Relaxed structures from a DFT study of O on N's site at the perfect basal screw dislocation in AlN (P63mc)

They can include metastable forms and reference structures, such as a clean host or a free molecule. Learned potentials proposed many of the starting structures, and made any amorphous part.

The defect in the perfect supercell (Al288N287O, charge -1), relaxed in r2SCAN:
576
Lattice="16.144 -14.9349 0 16.144 14.9349 0 0 0 12.4276" pbc="T T T"
N 17.803 -12.927 0
Al 14.345 -12.454 0.001
N 14.343 -10.552 0.002
N 19.725 -10.601 0.013
Al 12.549 -9.97 0
Al 17.942 -10.001 0.004
N 12.547 -8.07 -0.001
N 17.935 -8.081 0.003
N 23.328 -8.063 0
Al 14.34 -7.476 0
Al 19.73 -7.5 0.005
N 14.343 -5.578 0
N 19.731 -5.592 0.002
N 25.12 -5.581 0
Al 12.549 -4.992 -0.001
Al 17.937 -5.003 0.001
Al 23.322 -5.004 0.001
N 12.552 -3.093 -0.001
N 17.938 -3.101 0
N 23.324 -3.101 0
Al 14.346 -2.509 0
Al 19.732 -2.515 0.001
Al 25.118 -2.511 0
N 8.966 -0.602 0.004
N 14.348 -0.609 0
N 19.732 -0.615 0
N 25.115 -0.611 0
N 30.498 -0.597 0
Al 12.553 -0.017 0
Al 17.937 -0.027 0
Al 23.321 -0.026 0
Al 28.704 -0.013 0
Al 1.724 0.105 0.011
N 7.18 1.898 0.011
N 12.559 1.883 0.001
N 17.938 1.872 -0.001
N 23.319 1.873 -0.001
N 28.694 1.887 0
Al 3.574 2.338 0.028
Al 8.97 2.478 0.001
Al 14.352 2.468 0
Al 25.113 2.464 -0.001
N 8.98 4.38 0.002
N 14.354 4.367 -0.001
N 25.114 4.362 -0.001
Al 23.319 4.945 0
Al 12.562 4.962 0
N 23.322 6.836 0.001
N 12.564 6.863 0
Al 8.976 7.453 0.001
O 3.502 0.362 0.153
N 6.281 -5.605 1.546
N 4.484 -3.138 1.54
N 9.861 -3.093 1.55
Al 6.244 -2.491 1.53
N 0.904 -0.591 1.548
Al 22.422 7.438 1.548
Al 15.264 9.946 1.548
Al 20.627 9.92 1.538
N 15.263 11.847 1.55
Al 17.073 12.431 1.527
N 15.221 -13.041 1.568
Al 17.003 -12.408 1.574
N 11.654 -10.561 1.554
N 17.021 -10.519 1.578
Al 15.233 -9.954 1.558
Al 20.625 -10.002 1.553
N 9.861 -8.076 1.553
N 15.234 -8.057 1.555
N 20.63 -8.082 1.558
Al 11.652 -7.481 1.553
Al 17.038 -7.489 1.552
Al 22.422 -7.494 1.556
N 11.654 -5.582 1.553
N 17.037 -5.584 1.554
N 22.425 -5.588 1.555
Al 9.858 -4.992 1.55
Al 15.243 -4.996 1.554
Al 20.63 -5.004 1.554
Al 26.018 -4.995 1.553
N 15.244 -3.096 1.554
N 20.631 -3.102 1.554
N 26.018 -3.095 1.553
Al 11.652 -2.503 1.552
Al 17.04 -2.513 1.554
Al 22.425 -2.515 1.553
Al 27.813 -2.505 1.552
N 6.265 -0.578 1.557
N 11.658 -0.604 1.554
N 17.04 -0.613 1.553
N 22.423 -0.614 1.553
N 27.807 -0.605 1.553
Al 9.863 -0.011 1.553
Al 15.246 -0.022 1.553
Al 20.629 -0.028 1.553
Al 26.012 -0.021 1.553
Al 31.39 -0.006 1.558
Al 4.512 0.109 1.623
N 9.872 1.89 1.557
N 15.248 1.877 1.553
N 20.628 1.871 1.552
N 26.007 1.878 1.554
Al 6.316 2.523 1.579
Al 11.663 2.474 1.554
Al 17.041 2.463 1.553
Al 22.422 2.46 1.553
Al 27.8 2.473 1.554
N 6.305 4.414 1.561
N 11.667 4.375 1.554
N 17.042 4.36 1.552
N 22.422 4.356 1.553
Al 20.629 4.946 1.552
Al 9.872 4.966 1.556
Al 15.25 4.957 1.552
Al 26.005 4.96 1.553
N 20.63 6.84 1.552
N 9.874 6.867 1.555
N 15.25 6.855 1.551
Al 17.046 7.441 1.551
Al 11.668 7.453 1.553
N 17.047 9.334 1.552
N 11.669 9.353 1.552
N 4.553 2.01 1.67
N 17.936 -13.027 3.108
Al 14.336 -12.454 3.115
N 14.338 -10.553 3.113
N 19.719 -10.518 3.135
Al 12.547 -9.968 3.109
Al 17.929 -9.947 3.121
N 12.549 -8.068 3.107
N 17.932 -8.052 3.115
N 23.328 -8.059 3.116
Al 8.961 -7.482 3.104
Al 14.342 -7.477 3.109
Al 19.734 -7.49 3.109
N 8.962 -5.582 3.103
N 14.344 -5.578 3.109
N 19.733 -5.585 3.109
N 25.121 -5.58 3.107
Al 7.164 -4.986 3.094
Al 12.549 -4.991 3.106
Al 17.937 -5.002 3.107
Al 23.324 -5 3.107
N 7.165 -3.084 3.091
N 12.552 -3.092 3.106
N 17.937 -3.1 3.107
N 23.324 -3.099 3.107
N 28.709 -3.093 3.105
Al 3.595 -2.503 3.067
Al 8.958 -2.501 3.1
Al 14.346 -2.507 3.106
Al 19.732 -2.515 3.107
Al 25.118 -2.511 3.106
N 3.59 -0.59 3.099
N 8.97 -0.601 3.107
N 14.348 -0.608 3.107
N 19.731 -0.615 3.106
N 25.115 -0.611 3.107
N 30.496 -0.603 3.108
Al 1.798 0.005 3.103
Al 7.18 -0.001 3.111
Al 12.554 -0.016 3.107
Al 17.937 -0.026 3.106
Al 23.321 -0.026 3.107
Al 28.703 -0.015 3.108
N 7.201 1.899 3.127
N 12.56 1.884 3.108
N 17.938 1.873 3.106
N 23.319 1.873 3.106
N 28.69 1.885 3.111
Al 8.984 2.481 3.116
Al 14.353 2.47 3.107
Al 19.732 2.461 3.106
Al 25.111 2.467 3.106
N 8.981 4.383 3.113
N 14.354 4.369 3.107
N 19.732 4.358 3.105
N 25.11 4.366 3.106
Al 7.186 4.978 3.117
Al 12.562 4.963 3.108
Al 17.939 4.951 3.105
Al 23.316 4.955 3.106
N 17.939 6.847 3.105
N 12.563 6.863 3.107
N 23.317 6.851 3.105
Al 19.732 7.441 3.102
Al 8.977 7.455 3.109
Al 14.358 7.453 3.104
N 19.73 9.333 3.1
N 14.359 9.353 3.102
Al 12.567 9.942 3.105
Al 17.945 9.941 3.097
N 17.942 11.844 3.098
Al 14.363 12.432 3.101
Al 3.589 2.527 3.151
N 4.479 -3.088 4.642
Al 6.271 -2.498 4.649
Al 20.625 9.946 4.646
N 15.242 -13.044 4.663
Al 17.038 -12.452 4.665
N 11.652 -10.561 4.661
N 17.032 -10.55 4.67
Al 15.24 -9.966 4.664
Al 20.631 -9.955 4.676
N 9.86 -8.073 4.658
N 15.241 -8.065 4.662
N 20.634 -8.057 4.67
Al 11.651 -7.48 4.66
Al 17.036 -7.475 4.665
Al 22.428 -7.478 4.667
N 6.276 -5.584 4.652
N 11.652 -5.581 4.659
N 17.036 -5.577 4.664
N 22.427 -5.579 4.664
Al 9.856 -4.991 4.657
Al 15.242 -4.992 4.661
Al 20.63 -5 4.662
Al 26.018 -4.995 4.661
N 9.859 -3.091 4.656
N 15.244 -3.094 4.66
N 20.63 -3.099 4.661
N 26.016 -3.096 4.66
Al 11.652 -2.504 4.659
Al 17.039 -2.511 4.66
Al 22.425 -2.514 4.66
Al 27.812 -2.506 4.659
N 0.901 -0.596 4.656
N 6.277 -0.595 4.66
N 11.659 -0.604 4.661
N 17.04 -0.612 4.66
N 22.423 -0.614 4.66
N 27.805 -0.606 4.66
Al 4.481 -0.005 4.67
Al 9.864 -0.013 4.662
Al 15.246 -0.021 4.66
Al 20.629 -0.027 4.66
Al 26.012 -0.021 4.66
Al 31.395 -0.01 4.66
N 4.484 1.897 4.688
N 9.876 1.887 4.668
N 15.248 1.878 4.66
N 20.629 1.871 4.659
N 26.006 1.879 4.66
Al 6.279 2.481 4.668
Al 11.665 2.474 4.664
Al 17.042 2.465 4.659
Al 22.421 2.463 4.659
Al 27.797 2.474 4.662
N 6.281 4.385 4.666
N 11.667 4.375 4.662
N 17.042 4.363 4.659
N 22.421 4.361 4.658
Al 9.873 4.966 4.665
Al 15.251 4.96 4.659
Al 20.628 4.953 4.657
Al 26.003 4.962 4.659
N 20.629 6.85 4.655
N 9.874 6.867 4.663
N 15.252 6.859 4.658
Al 11.668 7.453 4.661
Al 17.047 7.45 4.656
Al 22.419 7.451 4.654
N 17.046 9.349 4.654
N 11.668 9.353 4.659
Al 15.256 9.944 4.656
N 15.254 11.843 4.657
Al 17.05 12.436 4.651
N 17.933 -13.043 6.217
Al 14.347 -12.457 6.215
N 14.342 -10.556 6.215
N 19.729 -10.55 6.224
Al 12.55 -9.97 6.214
Al 17.935 -9.966 6.219
N 12.55 -8.07 6.213
N 17.935 -8.064 6.217
N 23.326 -8.069 6.219
Al 8.962 -7.483 6.211
Al 14.344 -7.48 6.215
Al 19.731 -7.48 6.221
N 8.963 -5.584 6.21
N 14.344 -5.58 6.214
N 19.73 -5.58 6.218
N 25.119 -5.582 6.215
Al 7.167 -4.992 6.209
Al 12.55 -4.992 6.213
Al 17.936 -4.995 6.216
Al 23.324 -4.997 6.217
N 7.17 -3.092 6.205
N 12.552 -3.093 6.212
N 17.937 -3.096 6.215
N 23.324 -3.097 6.215
N 28.707 -3.094 6.213
Al 3.589 -2.5 6.204
Al 8.961 -2.502 6.211
Al 14.346 -2.506 6.213
Al 19.733 -2.513 6.215
Al 25.119 -2.51 6.214
N 3.587 -0.6 6.216
N 8.967 -0.602 6.214
N 14.349 -0.607 6.214
N 19.732 -0.614 6.213
N 25.115 -0.611 6.213
N 30.496 -0.602 6.213
Al 1.796 -0.01 6.217
Al 7.17 -0.011 6.219
Al 12.555 -0.016 6.215
Al 17.937 -0.026 6.213
Al 23.32 -0.026 6.213
Al 28.703 -0.016 6.213
N 7.178 1.89 6.221
N 12.561 1.883 6.216
N 17.938 1.872 6.212
N 23.318 1.873 6.211
N 28.696 1.885 6.213
Al 3.586 2.481 6.232
Al 8.97 2.475 6.218
Al 14.353 2.47 6.214
Al 19.731 2.461 6.211
Al 25.109 2.468 6.212
N 8.974 4.377 6.217
N 14.355 4.37 6.213
N 19.731 4.358 6.208
N 25.108 4.368 6.212
Al 7.178 4.964 6.221
Al 12.562 4.963 6.215
Al 17.94 4.955 6.211
Al 23.315 4.957 6.21
N 12.563 6.863 6.214
N 17.94 6.854 6.209
N 23.316 6.856 6.208
Al 19.734 7.448 6.207
Al 8.975 7.452 6.217
Al 14.357 7.452 6.212
N 19.734 9.346 6.202
N 14.357 9.351 6.21
Al 12.565 9.942 6.213
Al 17.943 9.943 6.208
N 17.938 11.842 6.208
Al 14.359 12.432 6.212
N 4.48 -3.098 7.749
N 15.241 -13.044 7.766
Al 17.039 -12.454 7.771
N 11.652 -10.562 7.765
N 17.033 -10.552 7.767
Al 15.242 -9.967 7.768
Al 20.628 -9.972 7.78
N 9.861 -8.076 7.763
N 15.241 -8.066 7.768
N 20.631 -8.068 7.772
Al 11.652 -7.481 7.765
Al 17.038 -7.48 7.769
Al 22.425 -7.486 7.772
N 6.276 -5.592 7.763
N 11.654 -5.582 7.765
N 17.036 -5.58 7.768
N 22.426 -5.584 7.769
Al 9.859 -4.991 7.764
Al 15.242 -4.994 7.767
Al 20.63 -5 7.771
Al 26.017 -4.996 7.769
N 9.864 -3.092 7.763
N 15.244 -3.094 7.767
N 20.631 -3.099 7.769
N 26.016 -3.096 7.768
Al 6.272 -2.506 7.767
Al 11.654 -2.503 7.766
Al 17.039 -2.511 7.769
Al 22.425 -2.513 7.769
Al 27.812 -2.506 7.767
N 0.896 -0.6 7.77
N 6.276 -0.604 7.769
N 11.658 -0.604 7.767
N 17.04 -0.612 7.767
N 22.423 -0.613 7.767
N 27.805 -0.607 7.766
Al 4.481 -0.01 7.786
Al 9.861 -0.013 7.77
Al 15.245 -0.022 7.768
Al 20.629 -0.027 7.767
Al 26.012 -0.021 7.766
Al 31.394 -0.011 7.767
N 4.483 1.891 7.771
N 9.871 1.887 7.769
N 15.248 1.877 7.767
N 20.628 1.871 7.765
N 26.006 1.878 7.764
Al 6.276 2.474 7.777
Al 11.662 2.473 7.768
Al 17.041 2.463 7.765
Al 22.422 2.46 7.764
Al 27.797 2.473 7.764
N 6.28 4.378 7.772
N 11.665 4.374 7.768
N 17.041 4.36 7.762
N 22.422 4.357 7.762
Al 20.629 4.946 7.76
Al 9.87 4.963 7.771
Al 15.251 4.959 7.766
Al 26.004 4.96 7.764
N 20.631 6.839 7.753
N 9.873 6.864 7.769
N 15.25 6.858 7.765
Al 17.045 7.447 7.763
Al 22.419 7.445 7.763
Al 11.667 7.452 7.768
N 17.044 9.346 7.76
N 11.667 9.352 7.767
Al 15.256 9.943 7.765
Al 20.624 9.939 7.763
N 15.253 11.842 7.764
Al 17.051 12.432 7.769
N 17.927 -13.036 9.325
Al 14.335 -12.453 9.314
N 14.338 -10.553 9.318
N 19.725 -10.555 9.323
Al 12.547 -9.969 9.318
Al 17.937 -9.962 9.318
N 12.548 -8.069 9.319
N 17.936 -8.062 9.319
N 23.324 -8.071 9.323
Al 8.964 -7.486 9.317
Al 14.342 -7.478 9.32
Al 19.734 -7.492 9.329
N 8.968 -5.588 9.316
N 14.344 -5.579 9.319
N 19.732 -5.587 9.324
N 25.119 -5.584 9.322
Al 7.17 -4.997 9.32
Al 12.549 -4.992 9.319
Al 17.937 -5.003 9.324
Al 23.323 -5.001 9.323
N 7.183 -3.098 9.312
N 12.552 -3.093 9.32
N 17.937 -3.1 9.322
N 23.324 -3.099 9.322
N 28.709 -3.093 9.32
Al 3.599 -2.515 9.331
Al 8.963 -2.501 9.318
Al 14.346 -2.508 9.321
Al 19.732 -2.515 9.322
Al 25.118 -2.511 9.321
N 3.58 -0.607 9.322
N 8.966 -0.601 9.32
N 14.348 -0.608 9.321
N 19.731 -0.615 9.32
N 25.115 -0.611 9.32
N 30.494 -0.602 9.319
Al 1.802 -0.004 9.324
Al 7.16 -0.011 9.331
Al 12.553 -0.017 9.321
Al 17.937 -0.026 9.32
Al 23.321 -0.026 9.32
Al 28.702 -0.016 9.319
N 7.184 1.89 9.322
N 12.559 1.883 9.322
N 17.938 1.873 9.319
N 23.319 1.873 9.319
N 28.689 1.884 9.316
Al 3.595 2.468 9.34
Al 8.969 2.474 9.323
Al 14.352 2.468 9.32
Al 19.732 2.459 9.318
Al 25.112 2.465 9.319
N 8.975 4.377 9.323
N 14.354 4.368 9.319
N 19.732 4.357 9.315
N 25.113 4.363 9.318
Al 17.936 4.944 9.317
Al 23.319 4.947 9.314
Al 7.176 4.96 9.328
Al 12.562 4.962 9.321
N 17.933 6.836 9.314
N 23.321 6.84 9.309
N 12.563 6.862 9.32
Al 8.973 7.45 9.323
Al 19.727 7.417 9.304
Al 14.358 7.452 9.32
N 19.72 9.296 9.29
N 14.359 9.352 9.32
Al 12.567 9.942 9.321
Al 17.945 9.932 9.317
N 17.941 11.832 9.318
Al 14.364 12.432 9.322
N 4.542 -3.259 10.768
N 4.505 1.887 10.845
Al 20.645 9.844 10.84
N 15.217 -13.038 10.862
Al 17.002 -12.413 10.856
N 11.655 -10.562 10.873
N 17.021 -10.521 10.859
Al 15.234 -9.956 10.872
Al 20.62 -10.006 10.895
N 9.86 -8.078 10.871
N 15.235 -8.059 10.875
N 20.628 -8.086 10.881
Al 11.651 -7.481 10.873
Al 17.039 -7.493 10.879
Al 22.42 -7.493 10.877
N 6.306 -5.638 10.869
N 11.654 -5.582 10.873
N 17.037 -5.587 10.876
N 22.424 -5.588 10.875
Al 9.858 -4.993 10.871
Al 15.244 -4.998 10.874
Al 20.629 -5.004 10.878
Al 26.018 -4.996 10.874
N 9.862 -3.094 10.872
N 15.245 -3.097 10.874
N 20.63 -3.102 10.876
N 26.017 -3.096 10.874
Al 6.257 -2.514 10.869
Al 11.652 -2.504 10.874
Al 17.04 -2.513 10.875
Al 22.425 -2.515 10.875
Al 27.813 -2.506 10.874
N 0.901 -0.579 10.886
N 6.281 -0.607 10.881
N 11.656 -0.604 10.875
N 17.04 -0.613 10.874
N 22.424 -0.615 10.874
N 27.807 -0.606 10.874
Al 9.858 -0.015 10.875
Al 15.245 -0.023 10.874
Al 20.629 -0.028 10.874
Al 26.012 -0.022 10.874
Al 31.389 -0.001 10.87
N 9.87 1.887 10.877
N 15.247 1.876 10.874
N 20.629 1.871 10.872
N 26.008 1.877 10.873
Al 6.264 2.467 10.876
Al 11.661 2.473 10.875
Al 17.041 2.461 10.873
Al 22.423 2.46 10.872
Al 27.8 2.473 10.873
N 6.286 4.379 10.88
N 11.666 4.374 10.874
N 17.041 4.358 10.872
N 22.424 4.357 10.871
Al 20.629 4.944 10.869
Al 9.872 4.964 10.875
Al 15.249 4.956 10.873
Al 26.005 4.958 10.872
N 20.631 6.838 10.864
N 9.874 6.865 10.875
N 15.249 6.853 10.872
Al 17.045 7.437 10.868
Al 22.433 7.417 10.87
Al 11.667 7.452 10.874
N 17.046 9.329 10.864
N 11.668 9.353 10.874
Al 15.265 9.948 10.872
N 15.266 11.85 10.872
Al 17.079 12.443 10.888
Al 4.414 -0.133 10.998
Al 3.658 -2.527 12.301
Al 8.964 -7.487 12.426
N 8.969 -5.589 12.426
Al 7.169 -5.003 12.421
N 7.17 -3.102 12.423
N 28.712 -3.092 12.426
Al 8.956 -2.503 12.424
Al 7.167 -0.004 12.424
Al 19.732 2.459 12.426
N 19.732 4.357 12.425
Al 17.938 4.947 12.425
Al 7.184 4.971 12.426
N 17.936 6.841 12.424
Al 19.733 7.423 12.423
Al 14.359 7.452 12.425
N 19.738 9.306 12.414
N 14.361 9.352 12.424
Al 12.569 9.943 12.426
Al 17.95 9.919 12.419
N 17.945 11.794 12.42
Al 14.367 12.435 12.424
